DFT results

When high tridymite (silica) (+2.4% [11-20] uniaxial strain) is calculated with PBE0@PBE, the theoretical band-gap energy is 7.91 eV. As measured, unstrained SiO2 (hexagonal, P3121) has a band gap of 8.9 eV (direct).

When rhombohedral CuNbO3 in R-3c is calculated with PBEsol, the orientationally averaged effective hole mass (harmonic average) is 2.043 m0, the VRH shear modulus G is 43.32 GPa, the polycrystalline Young's modulus (Hill) is 122.2 GPa, the elastic constant C11 is 348.6 GPa, the elastic constant C12 is 208.9 GPa and the elastic constant C13 is 174.2 GPa.

When trigonal NbW3AlN5 in P3m1 is calculated with PW91, the theoretical band-gap energy is 0.00 eV.

We ran PBE+U on triclinic SrNi2Cr2O8 in P1 and found that its unit-cell parameter a is 5.035 angstrom, its lattice parameter b is 5.040 angstrom and its cell length c is 7.798 angstrom.

When hexagonal zirconium nickel tin in P-62m is calculated with SevenNet-0 (machine-learned potential), the incompressibility is 124 GPa.

When orthorhombic NdCoB2 in Pmn2_1 is calculated with PET-OMat-S (machine-learned potential), the VRH shear modulus G is 46.61 GPa and the polycrystalline Young's modulus (Hill) is 124.0 GPa.

When orthorhombic PbSn3S8 in Cmmm is calculated with PBE, the density of electronic states g(E) within roughly 0.4 eV on either side of the Fermi level is 0.365 states/eV per atom.

We ran LDA on trigonal NbTiS4 in P-3m1 and found that its atomic volume is 17.5 Å3/atom.